Calculated properties

We ran ωB97M-V//r²SCAN+rVV10 with a CCSD(T) cluster correction on the reaction O-SiH2(NHtBu)* + OH → O-SiH(NHtBu)(OH)* + H (ligand's substitution by a radical; following O-H* + SiH2(NHtBu)2 → O-SiH2(NHtBu)* + tBuNH2; the grafted Si is bonded to one O of the surface) on SiO2(101) surface (α-cristobalite) bearing 4.9 OH/nm² as single silanols (1.63 nm² surface cell) (remark: not checked against measurements; other bonds change too) and found that its ΔE_rxn from the separated reactants to the separated products is -0.06 eV.

When B on C's site next to Ga on Si's site in 4H-SiC (P63mc) (in its lowest form at each charge) is calculated with HSE06 hybrid DFT (remark: not checked against measurements), the relaxation volume in charge state 0 is 9.0 Å³, the strain derivative of the formation energy in charge state 0 under tensile biaxial strain in the (001) plane is -185 meV/%, the minimum ∂E_form/∂ε over orientations, uniaxial tension along [100] with lateral relaxation, charge state 0 is -147 meV/% and the strain derivative of the defect formation energy for uniaxial stress along [100] (tensile strain positive), charge state 0, maximum over defect orientations is -36 meV/%.

When the aqueous reaction [V(H2O)6]3+ + C2H4O7P24- ⇄ [V(C2H5O7P2)(OH)(H2O)3]- + 2 H2O (ligand, in any protonation state: 1-hydroxyethane-1,1-diphosphonate) is calculated with ωB97M-V/SMD//B3LYP-D4 with 12 explicit outer waters (remark: this method missed its lab check; the method's mean absolute error on like measurements is 2.5 log units), the base-10 logarithm of the binding constant K at 25 °C is 19.4 and the standard reaction Gibbs energy at 25 °C is -110.7 kJ/mol.

When the first-order saddle point along the gas-phase oxidative-addition pathway from Co(CO)3 + CH3OH to CoH(CH3O)(CO)3 (along the doublet reaction coordinate) is calculated with ωB97X-D3(BJ), the bond-breaking O···H distance is 1.52 Å, the bond order (Mayer) of the O–H bond undergoing cleavage is 0.22, the Co···O separation in the nascent bond is 1.92 Å, the Mayer bond order of the developing cobalt–oxygen bond is 0.63, the Co···H separation in the nascent bond is 1.47 Å and the Mayer bond order of the developing cobalt–hydrogen bond is 0.62.

When the hydroxylated (111) surface of MgO bearing 13.1 bridging OH groups per nm², following uptake of 6.6 HCl molecules per nm² (0.92 nm² surface cell) is calculated with r²SCAN+rVV10 (remark: a rebuilt layer, which a real surface needn't reach), the nbb,broken per simulation cell is 12.

When a single interstitial Zr atom in a-InGaZnO4 (in charge state +4, EF = (E_VBM + E_CBM)/2, averaged over the most favourable site per cell) is calculated with PBEsol on r²SCAN geometries (remark: not checked against measurements; a learned potential made the glass), the formation energy in the Zr-rich limit (bulk Zr reference) is -8.56 eV and the solution energy referenced to the isolated Zr atom is -15.35 eV.

We ran RPBE on rescaled r²SCAN geometries on a freestanding 2.84-nm-thick (111)-oriented thin film of Al2Sc (Fd-3m) (slab of 25 atomic layers cleaved to leave Al 1.64 Å above the underlying Sc plane on each face) and found that its electronic density of states at the Fermi energy, N(EF) is 0.569 states/(eV atom).

We ran r²SCAN+rVV10 on Pbcn-phase HfO2 with Gd substituting 6.25% of the cations, compensated by O vacancies at 1.56% of O sites (on a (111) polar-phase template at +3% epitaxial strain, in its own energetically favored orientation, one Hf30Gd2O63 quasirandom configuration) (remark: not checked against measurements; 4f levels left out) and found that its calculated band gap Eg (counting any defect levels) is 3.94 eV.

We ran LAK on r²SCAN geometries on a Ga atom (bonded to 5 O; 2.81 Å from the defect) at an O vacancy holding one H (charge -1; as H on metal; the missing O was bonded to 4 Ga; nearest metals Ga at 1.4 Å, Ga at 1.8 Å, Ga at 2.3 Å, Ga at 2.5 Å and Ga at 3.3 Å) in amorphous indium-gallium oxide (1:5 In:Ga) (remark: such values missed their lab check; a learned potential made the glass; it may ionize in a larger cell; metals trap two of the electrons, and in HSE06 such forms are almost never as stable as charge +1; the sign means little, as η is near 1) and found that its ⁷¹Ga quadrupolar coupling constant C_Q is -28.1 MHz.

We ran PBE0-D3(BJ)//ωB97X-D3(BJ) on the gas-phase formation of SiH3SCH3 and HN(CH3)2 from SiH3N(CH3)2 and CH3SH by protonolysis and found that its reaction enthalpy ΔHr (298 K) is -9.9 kJ/mol.

We ran r2SCAN meta-GGA on an O atom (bonded to 1 Al at 1.89 Å, 3 Zr at 2.19 to 2.38 Å and 1 Ti at 2.23 Å; bonded to the added Al; 2.2 Å into the monoclinic ZrO2(010) from the electrode's outer plane) at Al on N's site (2.4 Å into the monoclinic ZrO2(010) from the electrode's outer plane) in a stack of m-ZrO2(010) with TiN(001) top and bottom electrodes (remark: one small model of the interface; the stack has a lower, rebuilt form; includes a wider rearrangement of the stack; atoms move off their sites; the stack's own moments are left out) and found that its ground-state net Bader charge on the oxygen atom is -1.56 e and its number of screening electrons drawn onto the core-hole atom in states within roughly 1 eV of the Fermi energy is -0.02.

When H interstitial near the amorphous HfO2/amorphous SiO2 interface (host a-HfO2, depth from interface 1: 0.1 Å, bonded neighbors: 1 O at q = +1, 1 Si at q = -1) is calculated with HISS (remark: one site in one model; includes a wider rearrangement of the stack; not converged with the cell's size; the same calculation in HSE06 missed its lab check), the (+1/-1) charge transition level above the VBM of amorphous HfO2 is 4.14 eV.

When a V_O defect in the vicinity of the polar-face 4H-SiC/nitrided SiO2 interface (0.4 Å into the amorphous SiO2 from interface 1, the Si face, (0001), of 4H-SiC against nitrided SiO2, total charge 0, reaction: Si-Si + HCl → Si-Cl + H-Si) is calculated with r²SCAN + harmonic transition-state theory (remark: one path at one site in one model; may include a change elsewhere in the stack; only H's modes are counted; no tunnelling; not checked against measurements), the KIE (kH/kD) of the forward reaction at 125 °C is 2.8, the KIE (kH/kD) of the forward reaction at 400 °C is 2.0, the H/D KIE for the reverse step at 125 °C is 3.1 and the H/D KIE for the reverse step at 400 °C is 2.0.

We ran PBE0-D3(BJ)/SMD//B3LYP-D4 with no outer waters on the aqueous conversion of [Ce(C10H12N2O8)(H2O)2] (distorted dodecahedral, singlet, ligand bound by 2 amine N and 4 carboxyl O) to [Ce(C10H12N2O8)(H2O)3] (tricapped trigonal prismatic, singlet, ligand bound by 2 amine N and 4 carboxyl O) (balanced by liquid water; ligand, in any protonation state: ethylenediaminetetraacetate) (remark: not checked against measurements) and found that its standard Gibbs energy change (ΔG°, 25 °C) is 40.7 kJ/mol.

We ran DFT-LDA on a bilayer of H-WSTe (Te-W-S from the bottom) on H-WSTe (S-W-Te from the bottom) sliding from AbA BaB to AbA CbC stacking (site order: bottom to top, uppercase = anion) (remark: not checked against measurements; the LDA lacks long-range dispersion) and found that its interlayer E_bind for AbA BaB stacking is 15.42 meV/Å^2.

We ran harmonic transition-state theory on optB88-vdW//rev-vdW-DF2 on the reaction Rh(hfac)(CO)2* → Rh(hfac)(CO)* + CO* on Rh(111) precovered with 15.9 Zn per nm² (1.57 nm² cell, hfac: hexafluoroacetylacetonate) (remark: the same calculation in rev-vdW-DF2 missed its lab check on clean surfaces' barriers; the barrier may be too high, as the path starts above the reactants' lowest state; may be too fast, as any rise to the separated fragments isn't counted) and found that its lg(k_fwd/s⁻¹) at 200 °C is 4.9, its lg(k_fwd/s⁻¹) at 300 °C is 6.6, its lg(k_fwd/s⁻¹) at 400 °C is 7.7 and its log10 of the reactive sticking coefficient at 300 °C is -1.8.

We ran ωB97M-V//ωB97X-D3(BJ) on the gas-phase reaction CoCp(CO)2 + SiF(OSiH3)3 → CoF(CO)2 + Si(OSiH3)3(cyclo[CHCHCHCHCH]) (second reactant: a molecular model of a fluoride; surface modeled: silica) (remark: not checked against measurements; another of the model's groups binds in the highest saddle, which may lie too low) and found that its singlet TS enthalpy at 298 K with respect to the isolated reactants (step 1 of 2) is 189.9 kJ/mol.

We ran RPBE on InSb (F-43m) (fully relaxed (111)[-1-12] shear deformation) and found that its Cauchy shear stress τ under 21% shear deformation is 3.30 GPa, its Cauchy shear stress τ under 24.5% shear deformation is 3.66 GPa, its Cauchy shear stress τ under 28% shear deformation is 3.74 GPa and its Cauchy shear stress τ under 31.5% shear deformation is 3.65 GPa.

When gaseous MoOCl(NMe2) (name: chloro(dimethylamido)oxomolybdenum) is calculated with binary-encounter-Bethe (BEB) theory on G0W0 levels//ωB97X-D3(BJ) (remark: not checked against measurements; a ground state's spin is unsure), the electron-impact TICS at 50 eV is 17.4 Å², the electron-impact TICS at 70 eV is 18.4 Å², the electron-impact TICS at 100 eV is 18.0 Å², the electron-impact TICS at 200 eV is 14.4 Å², the electron-impact TICS at 500 eV is 8.55 Å² and the electron-impact TICS at 1000 eV is 5.20 Å².

We ran PBEsol on r²SCAN+rVV10 geometries on a shorted capacitor of polar (Pca21) Hf0.5Zr0.5O2 (111) between Ru(0001) electrodes (6 cation planes thick, ordered alloy, hcp Ru strained to fit the film, single domain, polarization counted from cubic fluorite, with Ga in place of all the outermost cations and 1/2 O removed for each outermost cation at its top interface, polarized toward the top interface) (remark: not checked against measurements; an interface reacted) and found that its Ez in the film (+z along the out-of-plane polarization) is 5.4 MV/cm.

We ran G0W0@ωB97X-D3(BJ)//ωB97X-D3(BJ) on gaseous Ni(CO)(PH3) (name: carbonyl(phosphine)nickel) (remark: not checked against measurements) and found that its vertical ionization energy from occupied level 7 (counted from the HOMO, degenerate levels as one) is 15.2 eV, its vertical ionization energy from occupied level 8 (counted from the HOMO, degenerate levels as one) is 18.4 eV, its vertical ionization energy from occupied level 9 (counted from the HOMO, degenerate levels as one) is 21.8 eV and its vertical ionization energy from occupied level 10 (counted from the HOMO, degenerate levels as one) is 34.2 eV.

When the reaction Cl* → Cl(g) (desorption of a radical) at a surface As adatom on otherwise clean InAs(111)B-2×2 (one As neighbor left uncapped, A_cell = 1.92 nm²) is calculated with r²SCAN+rVV10 (remark: not checked against measurements), the ΔE_des is 1.62 eV.

We ran RPBE ΔSCF on r²SCAN+rVV10 geometries on a surface Ta atom (bonded to 5 N, and to N of the adsorbate; 0.4 Å below the adsorbate-free surface's top heavy atom; one of 2 alike) beside intact adsorbed W(NtBu)2(NMe2)2 on uncovered, distorted (100) face of TaN in its cubic phase (0.65 nm⁻² coverage) (remark: its lab check passed, but had no case like this; the thin slab distorts; the surface is metastable, as it has a lower form; the slab is probably too thin, so it may be 0.4 eV off; its calibration, in a metal, may not carry over; at best metastable, as a reacted form is lower; a bond of the surface opens) and found that its Ta 4f7/2 core-level binding energy (CLBE, Fermi-level reference, aligned to one measured peak) is 23.73 eV.

When the gas-phase reaction GaH2Me → GaHMe + H is calculated with a collision-limit estimate on ωB97M(2)//PBE0-D3(BJ) (remark: not checked against measurements), the log10 k∞ (s⁻¹), upper bound, 200 °C is -20.6, the log10 k∞ (s⁻¹), upper bound, 300 °C is -14.1 and the log10 k∞ (s⁻¹), upper bound, 400 °C is -9.5.